the fcc Cu(111) / fcc Rh(111) junction, listed from the bottom up, coherent, strained by up to 3.1%, close-packed rows parallel by RPBE (remark: the same calculation in r2SCAN missed its lab check; an idealized interface) => work of adhesion (between the lower Cu and the upper Rh) 2.81 J/m²
fcc Cu(111)–C40 TaSi2(0001) contact, layers listed bottom to top, 13:4 commensurate supercell, up to 2.4% strain, close-packed directions misaligned by 14° between successive crystals by r²SCAN (remark: this method missed its lab check; an idealized interface) => work of adhesion (between the lower Cu and the upper TaSi2) 2.81 J/m²
fcc Rh(111) / 6 atomic planes of Ta-terminated anti-CdI2-type Ta2N(0001) / fcc Rh(111) junction, stack listed bottom to top, 4:3:4 surface unit cells, maximum strain 0.6%, twist between close-packed rows of successive crystals 30° then 30°, leads aligned by RPBE (remark: the same calculation in r2SCAN missed its lab check; an idealized interface) => work of adhesion (between the Ta2N and the upper Rh) 4.95 J/m²
fcc Ir(111) / 1 atomic plane of bcc W(110) / fcc Ir(111) junction, lowest layer named first, shared in-plane supercell holding 15:14:15 surface cells, peak strain 1.8%, angle between close-packed rows across the lower interface 11°, across the upper 11°, metal on the two sides in twinned orientations by PBEsol (remark: the same calculation in r2SCAN missed its lab check; an idealized interface; a layer is distorted or partly rebuilt) => work of adhesion (between the W and the upper Ir) 7.05 J/m²
bcc Mo(110) / Mo-terminated W5Si3-type Mo5Si3(110) junction, layers listed bottom to top, 18:4 commensurate supercell, up to 1.8% strain, close-packed directions misaligned by 7° between successive crystals by RPBE (remark: the same calculation in r2SCAN missed its lab check; an idealized interface; a lower electronic state may exist) => work of adhesion (between the lower Mo and the upper Mo5Si3) 3.87 J/m²
the hcp Ru(0001) / 3 atomic planes of Ta-terminated WC-type TaN(0001) / hcp Ru(0001) junction, listed from the bottom up, matched at 16:13:16 surface cells, strained by up to 1.4%, each crystal's close-packed rows turned from the last one's by 14° then 14° by PBEsol (remark: the same calculation in r2SCAN missed its lab check; an idealized interface; a layer is distorted or partly rebuilt; a lower structure may exist) => work of adhesion (between the TaN and the upper Ru) 5.97 J/m²
coincidence interface of Cu(001) with TiN(001), coincidence-site match of 13:9 surface cells, θ = 33.7°, TiN strain 1.5%, 1.5% by PBEsol (remark: the same calculation in r2SCAN missed its lab check; an idealized interface) => work of adhesion 1.44 J/m², work of separation (each face keeping its interfacial atoms) 1.57 J/m²
CsCl-type NiAl(110) / 4 atomic planes of hcp Ru(0001) / CsCl-type NiAl(110) junction, bottom → top, 7:13:7 surface cells, ε_max = 1.4%, close-packed rows ∥ by RPBE (remark: the same calculation in r2SCAN missed its lab check; an idealized interface) => work of adhesion (between the Ru and the upper NiAl) 3.42 J/m²